The reaction OH(surface) + HBr(g) → Br(surface) + H2O(g) on hydroxylated β-Ga2O3(010) slab with initial terminal and bridging OH densities of 5.8 and 5.8 nm⁻², respectively, and Br in place of 8.7 OH per nm² (1.37 nm^2 surface supercell) was studied in r2SCAN+rVV10 (remark: not checked against measurements; a rebuilt layer, which a real surface needn't reach), where its average reaction energy from zero to this coverage equals -0.21 eV and its mean energy of reaction for raising the coverage from 5.8 per nm² to this value equals 0.30 eV.
Within rev-vdW-DF2//r2SCAN+rVV10, the reaction O(surface) + H2S(g) → S(surface) + H2O(g) on initially bare amorphous-phase HfO2 with 0.8 × 10¹⁴ S atoms/cm² incorporated in place of O (1.20 nm^2 surface supercell) (remark: not checked against measurements; one patch of a glass that a learned potential made) is found to have an average reaction energy from zero to this coverage of -0.32 eV.
The reaction Cl(g) → Cl(surface) on initially unpassivated copper (111) surface with chlorine adsorbed to an areal density of 13.7 atoms/nm² (0.66 nm^2 surface supercell) was studied in r2SCAN+rVV10 (remark: this method missed its lab check; a rebuilt layer, which a real surface needn't reach), where its average reaction energy from zero to this coverage equals -2.94 eV.
The reaction H2S(g) → S(surface) + H2(g) on S/RuAl(110) with 1.0 S atoms nm⁻² adsorbed on the originally clean surface (1.00 nm^2 surface supercell) was studied in rev-vdW-DF2//r2SCAN+rVV10 (remark: r2SCAN+rVV10 missed its lab check; r2SCAN+rVV10's magnetism here may be an artefact), where its average reaction energy from zero to this coverage equals -2.13 eV.
Within r2SCAN+rVV10, the reaction O(surface) + 2 HCl(g) → 2 Cl(surface) + H2O(g) on initially bare monoclinic ZrO2(-111), after replacing 3.0 O per nm² by 2 Cl each (1.33 nm² cell) (remark: not checked against measurements) is found to have an average reaction energy from zero to this coverage of -1.86 eV and a mean energy of reaction for raising the coverage from 1.5 per nm² to this value of -1.38 eV.
Within rev-vdW-DF2//r2SCAN+rVV10, the reaction HF(g) → HF(surface, split or whole) on HF/wz-ZnO(10-10) adsorption system (6.0 molecules nm⁻², initially bare surface) (1.34 nm^2 surface supercell) (remark: not checked against measurements; a rebuilt layer, which a real surface needn't reach) is found to have an average reaction energy from zero to this coverage of -1.40 eV and a mean energy of reaction for raising the coverage from 4.5 per nm² to this value of -1.17 eV.
The reaction HBr(g) → Br(surface) + 1/2 H2(g) on initially bare Si0.5Ge0.5(100), with buckled dimers (p(2×2)), after adsorbing 6.5 Br per nm² (1.23 nm² cell) was studied in RPBE//r2SCAN+rVV10 (remark: r2SCAN+rVV10 missed its lab check on metals; one random arrangement of the alloy), where its average reaction energy from zero to this coverage equals -1.16 eV.
Within rev-vdW-DF2//r2SCAN+rVV10, the reaction H2O(g) → O(surface) + H2(g) on initially bare Ru(0001), after adsorbing 5.3 O per nm² (0.76 nm² cell) (remark: r2SCAN+rVV10 missed its lab check) is found to have an average reaction energy from zero to this coverage of -0.55 eV.
The reaction 1/2 H2(g) → H(surface) on initially unpassivated aluminum (111) surface with hydrogen adsorbed to an areal density of 7.3 atoms/nm² (0.83 nm^2 surface supercell) was studied in rev-vdW-DF2//r2SCAN+rVV10 (remark: r2SCAN+rVV10 missed its lab check; a rebuilt layer, which a real surface needn't reach), where its average reaction energy from zero to this coverage equals 0.08 eV and its mean energy of reaction for raising the coverage from 4.8 per nm² to this value equals -0.05 eV.
The reaction OH(surface) + HCl(g) → Cl(surface) + H2O(g) on bixbyite Y2O3(111) with 3.1 bridging OH nm⁻², after Cl substitution of 0.5 OH nm⁻² (1.94 nm^2 surface supercell) was studied in RPA@PBEsol//r2SCAN+rVV10 (remark: not checked against measurements), where its average reaction energy from zero to this coverage equals -1.06 eV.
The reaction N(g) → N(surface) on initially unpassivated nickel (100) surface with nitrogen adsorbed to an areal density of 8.3 atoms/nm² (0.96 nm^2 surface supercell) was studied in rev-vdW-DF2//r2SCAN+rVV10 (remark: r2SCAN+rVV10 missed its lab check; its electronic state is in doubt), where its average reaction energy from zero to this coverage equals -6.06 eV.
The reaction 1/2 O2(g) → O(surface) on monolayer MoS2, after adsorbing 2.9 O per nm² (1.40 nm² cell) was studied in RPBE//r2SCAN+rVV10 (remark: not checked against measurements; this coverage is unstable against its neighbours, or a lower structure was missed), where its average reaction energy from zero to this coverage equals -0.23 eV and its mean energy of reaction for raising the coverage from 0.7 per nm² to this value equals -0.22 eV.
Within r2SCAN+rVV10, the reaction HF(g) → HF(surface, split or whole) on α-cristobalite SiO2(101) with 4.9 single silanols per nm², after adsorbing 1.2 HF per nm² (1.63 nm² cell) (remark: not checked against measurements) is found to have an average reaction energy from zero to this coverage of -1.06 eV and a mean energy of reaction for raising the coverage from 0.6 per nm² to this value of -1.07 eV.
Within rev-vdW-DF2//r2SCAN+rVV10, the reaction 1/2 Cl2(g) → Cl(surface) on TiN(111), with a full layer of O in the places of the next N, after adsorbing 3.2 Cl per nm² (0.93 nm² cell) (remark: not checked against measurements; a rebuilt layer, which a real surface needn't reach) is found to have an average reaction energy from zero to this coverage of -1.92 eV.
The reaction 1/2 H2(g) → H(surface) on H/NiAl(110) with 1.1 H atoms nm⁻² adsorbed on the originally clean surface (0.92 nm^2 surface supercell) was studied in r2SCAN+rVV10 (remark: this method missed its lab check), where its average reaction energy from zero to this coverage equals -0.44 eV.
The reaction O(surface) + H2S(g) → S(surface) + H2O(g) on initially bare bixbyite In2O3(111), after replacing 0.6 O per nm² by S (1.78 nm² cell) was studied in rev-vdW-DF2//r2SCAN+rVV10 (remark: not checked against measurements), where its average reaction energy from zero to this coverage equals -1.24 eV.
The reaction H(surface) + 1/2 Cl2(g) → Cl(surface) + 1/2 H2(g) on Si(100)-(2×1), with one H on each dimer atom, after replacing 3.4 H per nm² by Cl (1.18 nm² cell) was studied in RPBE//r2SCAN+rVV10 (remark: r2SCAN+rVV10 missed its lab check on metals), where its average reaction energy from zero to this coverage equals -1.53 eV.
The reaction Cl(g) → Cl(surface) on Cl/AlN(10-10) with 6.5 Cl atoms nm⁻² adsorbed on the originally clean surface (0.93 nm^2 surface supercell) was studied in r2SCAN+rVV10 (remark: not checked against measurements; a rebuilt layer, which a real surface needn't reach), where its average reaction energy from zero to this coverage equals -3.66 eV.
The reaction 1/2 H2(g) → H(surface) on initially unpassivated iridium (111) surface with hydrogen adsorbed to an areal density of 15.7 atoms/nm² (0.76 nm^2 surface supercell) was studied in r2SCAN+rVV10 (remark: this method missed its lab check), where its average reaction energy from zero to this coverage equals -0.45 eV and its mean energy of reaction for raising the coverage from 11.8 per nm² to this value equals -0.27 eV.
Within HSE06//r2SCAN+rVV10, the reaction 2 N(surface) + 3/2 O2(g) → 3 O(surface) + N2(g) on rearranged form of bare β-Si3N4(0001), after replacing 2 N by 3 O at 0.7 places per nm² (1.50 nm² cell) (remark: not checked against measurements; its edge-sharing tetrahedra may be unusually reactive) is found to have an average reaction energy from zero to this coverage of -10.13 eV.
The reaction HCl(g) → Cl(surface) + 1/2 H2(g) on initially unpassivated platinum (111) surface with chlorine adsorbed to an areal density of 1.2 atoms/nm² (0.80 nm^2 surface supercell) was studied in rev-vdW-DF2//r2SCAN+rVV10 (remark: r2SCAN+rVV10 missed its lab check; r2SCAN+rVV10's magnetism here may be an artefact), where its average reaction energy from zero to this coverage equals -0.59 eV.
The reaction HF(g) → HF(surface, split or whole) on structurally rearranged fluorine-bearing amorphous Al2O3 that has adsorbed 7.2 HF molecules per square nanometer (1.11 nm^2 surface supercell) was studied in rev-vdW-DF2//r2SCAN+rVV10 (remark: not checked against measurements; a rebuilt layer, which a real surface needn't reach; one patch of a glass that a learned potential made), where its average reaction energy from zero to this coverage equals -1.19 eV and its mean energy of reaction for raising the coverage from 5.4 per nm² to this value equals -1.10 eV.
Within HSE06//r2SCAN+rVV10, the reaction OH(surface) + 1/2 Br2(g) → Br(surface) + 1/2 O2(g) + 1/2 H2(g) on hydroxylated h-La2O3(0001) (rearranged, surface OH) after OH → Br substitution at 2.5 nm⁻² (1.20 nm^2 surface supercell) (remark: not checked against measurements; a rebuilt layer, which a real surface needn't reach) is found to have an average reaction energy from zero to this coverage of 0.87 eV.
The reaction HBr(g) → HBr(surface, split or whole) on initially bare MgO(100), after adsorbing 2.8 HBr per nm² (1.41 nm² cell) was studied in (RPA+rSE)@PBEsol//r2SCAN+rVV10 (remark: not checked against measurements; a rebuilt layer, which a real surface needn't reach), where its average reaction energy from zero to this coverage equals -1.28 eV.